crystal & space group & system & functional & remark & result \\
\hline
NbNiTe5 & Cmcm, no. 63 & sheet, number of layers: 2 & HSE06+D3(BJ) & doubtful & density of states within about 0.2 eV of the Fermi level 0.196 states/eV per atom \\
Ca3Mg6Sb2PAs3 & P31m & - & PET-OMAD-S+D3(BJ) (machine-learned potential) & - & transverse speed of sound in a polycrystal 3.132 km/s; elastic Debye temperature 362.5 K \\